Relaxed structures from a DFT study of CHOH adsorbed on Al-terminated Ni2Al3(10-11)

They can include metastable forms and reference structures, such as a clean host or a free molecule. Learned potentials proposed many of the starting structures, and made any amorphous part.

A slab (Al60CH2Ni30O), relaxed in rev-vdW-DF2 with the first 50 atoms held:
94
Lattice="11.7163 0 0 -5.5533 10.3166 0 0 0 25" pbc="T T F"
Al 5.361 1.13 6
Al 1.908 3.193 6
Al -1.546 5.256 6
Al 6.716 7.32 6
Al 3.262 9.383 6
Al 2.685 0.572 6.107
Al 8.154 1.882 6.054
Al -0.769 2.635 6.107
Al 4.7 3.946 6.054
Al 7.493 4.698 6.107
Al 1.246 6.009 6.054
Al 4.039 6.762 6.107
Al -2.208 8.072 6.054
Al 0.585 8.825 6.107
Al 6.055 10.136 6.054
Ni 9.837 0.777 7.418
Ni 6.383 2.841 7.418
Ni 2.929 4.904 7.418
Ni -0.524 6.967 7.418
Ni -3.978 9.031 7.418
Ni 7.162 0.221 7.528
Ni 3.708 2.284 7.528
Ni 0.254 4.348 7.528
Ni -3.2 6.411 7.528
Ni 5.063 8.474 7.528
Al 2.598 0.427 8.839
Al -0.856 2.49 8.839
Al 7.407 4.553 8.839
Al 3.953 6.617 8.839
Al 0.499 8.68 8.839
Al 5.391 1.179 8.892
Al 8.184 1.932 8.946
Al 1.937 3.243 8.892
Al 4.73 3.995 8.946
Al -1.517 5.306 8.892
Al 1.276 6.059 8.946
Al 6.746 7.369 8.892
Al -2.178 8.122 8.946
Al 3.292 9.433 8.892
Al 6.085 10.185 8.946
Ni 7.074 0.074 10.257
Ni 3.62 2.138 10.257
Ni 0.166 4.201 10.257
Ni -3.287 6.264 10.257
Ni 4.975 8.328 10.257
Ni 0.945 1.582 10.366
Ni 9.207 3.645 10.366
Ni 5.753 5.708 10.366
Ni 2.299 7.771 10.366
Ni -1.155 9.835 10.366
Al 8.118 1.788 11.635
Al -2.254 7.973 11.649
Al 6.008 10.062 11.635
Al 2.618 0.483 11.745
Al 5.425 1.216 11.742
Al -0.83 2.529 11.745
Al 1.968 3.318 11.705
Al 4.646 3.853 11.655
Al 7.424 4.58 11.71
Al 1.183 5.933 11.667
Al 3.956 6.631 11.704
Al 6.768 7.414 11.749
Al 0.511 8.689 11.71
Al -1.49 5.329 11.809
Al 3.324 9.47 11.784
Ni -1.256 9.663 13.14
Ni 0.82 1.382 13.235
Ni 6.415 2.907 13.229
Ni 9.085 3.449 13.174
Ni 5.662 5.545 13.151
Ni 2.203 7.606 13.215
Ni -3.931 9.088 13.236
Ni 9.893 0.87 13.303
Ni 2.981 4.998 13.293
Ni -0.461 7.029 13.304
Al 2.143 3.02 14.321
Al 5.223 1.179 14.423
Al 7.956 1.612 14.411
Al 6.815 7.234 14.447
Al 5.871 9.779 14.398
Al -0.702 2.712 14.528
Al 4.641 3.814 14.486
Al 7.47 4.659 14.491
Al -1.713 5.318 14.518
Al 1.155 5.825 14.51
Al 4.139 6.876 14.453
Al -2.295 7.918 14.465
Al 0.599 8.928 14.464
Al 3.225 9.386 14.499
Al 2.664 0.479 14.557
C -0.663 4.256 15.859
O 0.622 5.035 16.204
H 1.292 4.433 16.598
H -1.17 4.088 16.822

A slab (Al60CH2Ni30O), relaxed in rev-vdW-DF2 with the first 50 atoms held:
94
Lattice="11.7163 0 0 -5.5533 10.3166 0 0 0 25" pbc="T T F"
Al 5.361 1.13 6
Al 1.908 3.193 6
Al -1.546 5.256 6
Al 6.716 7.32 6
Al 3.262 9.383 6
Al 2.685 0.572 6.107
Al 8.154 1.882 6.054
Al -0.769 2.635 6.107
Al 4.7 3.946 6.054
Al 7.493 4.698 6.107
Al 1.246 6.009 6.054
Al 4.039 6.762 6.107
Al -2.208 8.072 6.054
Al 0.585 8.825 6.107
Al 6.055 10.136 6.054
Ni 9.837 0.777 7.418
Ni 6.383 2.841 7.418
Ni 2.929 4.904 7.418
Ni -0.524 6.967 7.418
Ni -3.978 9.031 7.418
Ni 7.162 0.221 7.528
Ni 3.708 2.284 7.528
Ni 0.254 4.348 7.528
Ni -3.2 6.411 7.528
Ni 5.063 8.474 7.528
Al 2.598 0.427 8.839
Al -0.856 2.49 8.839
Al 7.407 4.553 8.839
Al 3.953 6.617 8.839
Al 0.499 8.68 8.839
Al 5.391 1.179 8.892
Al 8.184 1.932 8.946
Al 1.937 3.243 8.892
Al 4.73 3.995 8.946
Al -1.517 5.306 8.892
Al 1.276 6.059 8.946
Al 6.746 7.369 8.892
Al -2.178 8.122 8.946
Al 3.292 9.433 8.892
Al 6.085 10.185 8.946
Ni 7.074 0.074 10.257
Ni 3.62 2.138 10.257
Ni 0.166 4.201 10.257
Ni -3.287 6.264 10.257
Ni 4.975 8.328 10.257
Ni 0.945 1.582 10.366
Ni 9.207 3.645 10.366
Ni 5.753 5.708 10.366
Ni 2.299 7.771 10.366
Ni -1.155 9.835 10.366
Al 4.672 3.87 11.647
Al 1.194 5.917 11.636
Al -2.265 8.011 11.642
Al 2.601 0.447 11.726
Al 8.09 1.782 11.7
Al -0.824 2.532 11.729
Al 7.414 4.576 11.727
Al -1.504 5.363 11.741
Al 3.973 6.639 11.715
Al 0.521 8.729 11.732
Al 3.34 9.486 11.673
Al 6.009 10.046 11.675
Al 5.408 1.232 11.786
Al 1.979 3.277 11.767
Al 6.774 7.411 11.79
Ni 9.88 0.853 13.098
Ni 9.12 3.493 13.142
Ni 0.831 1.412 13.239
Ni 5.632 5.534 13.245
Ni -0.497 7.052 13.237
Ni 2.166 7.568 13.157
Ni -1.251 9.652 13.223
Ni 3.009 4.978 13.269
Ni 6.54 2.886 13.373
Ni -3.985 9.172 13.355
Al 3.129 9.447 14.283
Al 2.815 0.716 14.448
Al 4.552 3.564 14.39
Al -1.552 5.25 14.418
Al 1.08 5.729 14.411
Al -2.419 7.786 14.398
Al 5.614 1.008 14.478
Al 1.895 3.195 14.46
Al 7.558 4.817 14.468
Al 4.025 6.875 14.47
Al 6.607 7.395 14.495
Al 0.578 8.754 14.534
Al -0.759 2.702 14.569
Al 5.806 10.059 14.612
Al 8.377 1.8 14.798
C 9.983 1.855 16.13
O 10.743 0.528 16.352
H 4.64 10.231 16.882
H 9.963 2.33 17.122

A slab (Al60CH2Ni30O), relaxed in rev-vdW-DF2 with the first 50 atoms held:
94
Lattice="11.7163 0 0 -5.5533 10.3166 0 0 0 25" pbc="T T F"
Al 5.361 1.13 6
Al 1.908 3.193 6
Al -1.546 5.256 6
Al 6.716 7.32 6
Al 3.262 9.383 6
Al 2.685 0.572 6.107
Al 8.154 1.882 6.054
Al -0.769 2.635 6.107
Al 4.7 3.946 6.054
Al 7.493 4.698 6.107
Al 1.246 6.009 6.054
Al 4.039 6.762 6.107
Al -2.208 8.072 6.054
Al 0.585 8.825 6.107
Al 6.055 10.136 6.054
Ni 9.837 0.777 7.418
Ni 6.383 2.841 7.418
Ni 2.929 4.904 7.418
Ni -0.524 6.967 7.418
Ni -3.978 9.031 7.418
Ni 7.162 0.221 7.528
Ni 3.708 2.284 7.528
Ni 0.254 4.348 7.528
Ni -3.2 6.411 7.528
Ni 5.063 8.474 7.528
Al 2.598 0.427 8.839
Al -0.856 2.49 8.839
Al 7.407 4.553 8.839
Al 3.953 6.617 8.839
Al 0.499 8.68 8.839
Al 5.391 1.179 8.892
Al 8.184 1.932 8.946
Al 1.937 3.243 8.892
Al 4.73 3.995 8.946
Al -1.517 5.306 8.892
Al 1.276 6.059 8.946
Al 6.746 7.369 8.892
Al -2.178 8.122 8.946
Al 3.292 9.433 8.892
Al 6.085 10.185 8.946
Ni 7.074 0.074 10.257
Ni 3.62 2.138 10.257
Ni 0.166 4.201 10.257
Ni -3.287 6.264 10.257
Ni 4.975 8.328 10.257
Ni 0.945 1.582 10.366
Ni 9.207 3.645 10.366
Ni 5.753 5.708 10.366
Ni 2.299 7.771 10.366
Ni -1.155 9.835 10.366
Al 8.099 1.817 11.645
Al 4.66 3.869 11.633
Al 2.609 0.421 11.697
Al -0.832 2.548 11.749
Al 1.977 3.283 11.731
Al 7.416 4.571 11.726
Al 1.183 5.915 11.663
Al 6.807 7.42 11.716
Al -2.24 7.989 11.667
Al 0.489 8.694 11.704
Al 3.306 9.491 11.722
Al 5.995 10.037 11.668
Al 5.41 1.218 11.793
Al -1.516 5.356 11.798
Al 4.001 6.675 11.754
Ni 0.854 1.431 13.113
Ni 2.211 7.631 13.097
Ni 9.878 0.833 13.2
Ni 9.108 3.469 13.244
Ni 2.96 4.973 13.204
Ni 5.623 5.516 13.23
Ni 6.432 2.933 13.312
Ni -0.469 7.042 13.293
Ni -3.932 9.12 13.29
Ni -1.28 9.636 13.267
Al 6.333 7.528 14.312
Al 2.726 0.755 14.428
Al 8 1.543 14.409
Al 1.666 3.317 14.4
Al 4.434 3.597 14.388
Al 7.564 4.879 14.435
Al -2.45 7.683 14.433
Al 0.697 8.905 14.44
Al 3.446 9.25 14.387
Al 5.366 1.094 14.511
Al -1.179 5.036 14.488
Al 1.247 5.978 14.521
Al 6.014 10.099 14.538
Al -0.832 2.466 14.603
Al 3.929 6.644 14.612
C -3.145 6.17 15.674
O -1.879 5.464 16.241
H 8.049 6.565 16.562
H -2.147 4.652 16.724

A slab (Al60CH2Ni30O), relaxed in rev-vdW-DF2 with the first 50 atoms held:
94
Lattice="11.7163 0 0 -5.5533 10.3166 0 0 0 25" pbc="T T F"
Al 5.361 1.13 6
Al 1.908 3.193 6
Al -1.546 5.256 6
Al 6.716 7.32 6
Al 3.262 9.383 6
Al 2.685 0.572 6.107
Al 8.154 1.882 6.054
Al -0.769 2.635 6.107
Al 4.7 3.946 6.054
Al 7.493 4.698 6.107
Al 1.246 6.009 6.054
Al 4.039 6.762 6.107
Al -2.208 8.072 6.054
Al 0.585 8.825 6.107
Al 6.055 10.136 6.054
Ni 9.837 0.777 7.418
Ni 6.383 2.841 7.418
Ni 2.929 4.904 7.418
Ni -0.524 6.967 7.418
Ni -3.978 9.031 7.418
Ni 7.162 0.221 7.528
Ni 3.708 2.284 7.528
Ni 0.254 4.348 7.528
Ni -3.2 6.411 7.528
Ni 5.063 8.474 7.528
Al 2.598 0.427 8.839
Al -0.856 2.49 8.839
Al 7.407 4.553 8.839
Al 3.953 6.617 8.839
Al 0.499 8.68 8.839
Al 5.391 1.179 8.892
Al 8.184 1.932 8.946
Al 1.937 3.243 8.892
Al 4.73 3.995 8.946
Al -1.517 5.306 8.892
Al 1.276 6.059 8.946
Al 6.746 7.369 8.892
Al -2.178 8.122 8.946
Al 3.292 9.433 8.892
Al 6.085 10.185 8.946
Ni 7.074 0.074 10.257
Ni 3.62 2.138 10.257
Ni 0.166 4.201 10.257
Ni -3.287 6.264 10.257
Ni 4.975 8.328 10.257
Ni 0.945 1.582 10.366
Ni 9.207 3.645 10.366
Ni 5.753 5.708 10.366
Ni 2.299 7.771 10.366
Ni -1.155 9.835 10.366
Al 4.648 3.864 11.629
Al 7.383 4.54 11.645
Al 1.182 5.93 11.65
Al 6.006 10.058 11.641
Al 2.612 0.435 11.709
Al 8.09 1.761 11.678
Al -0.824 2.519 11.729
Al 3.953 6.644 11.693
Al -2.241 7.974 11.654
Al 5.402 1.226 11.769
Al 1.975 3.285 11.761
Al -1.503 5.325 11.842
Al 6.778 7.411 11.773
Al 0.516 8.715 11.755
Al 3.331 9.464 11.761
Ni 9.098 3.487 13.043
Ni 0.863 1.382 13.21
Ni 3.014 5.004 13.232
Ni 5.616 5.548 13.164
Ni 2.165 7.589 13.22
Ni -1.258 9.642 13.221
Ni 9.845 0.884 13.273
Ni 6.464 2.909 13.281
Ni -0.498 6.998 13.32
Ni -3.925 9.121 13.286
Al 7.544 4.843 14.301
Al 4.541 3.616 14.373
Al 1.083 5.674 14.412
Al 4.068 6.904 14.435
Al -2.404 7.738 14.421
Al 3.082 9.502 14.435
Al 5.83 9.852 14.389
Al 2.797 0.685 14.458
Al 5.55 1.032 14.456
Al -0.698 2.601 14.507
Al 1.916 3.196 14.458
Al 6.664 7.33 14.48
Al 0.538 8.752 14.565
Al 8.182 1.942 14.664
Al -1.599 5.12 14.707
C -1.503 3.545 16.066
O 8.876 2.782 16.323
H 8.261 3.357 16.822
H -1.015 3.6 17.049
